Q: What does DFT (r2SCAN) give for LaTc2C2 in Fddd?
A: The L* value is 75, the colour parameter a* is 5, the colour coordinate b* is 4 and the chroma in the CIE L*a*b* colour space is 7.

Q: What does r2SCAN+U give for fluorite neptunium(IV) oxide?
A: The magnetization is 0.87 T.

Q: What does DFT (r2SCAN) give for Y2Ir5InGa2 in P4/mbm?
A: The reflectance at a wavelength of 450 nm is 48 %, the reflectance at a wavelength of 550 nm is 56 %, the reflectance at a wavelength of 633 nm is 57 % and the reflectance at a wavelength of 650 nm is 58 %.

Task: estimate the DFT (r2SCAN) result for MgCoSn4 in I4/mcm, No. 140.
Answer: net magnetization 0.2 Bohr magnetons per atom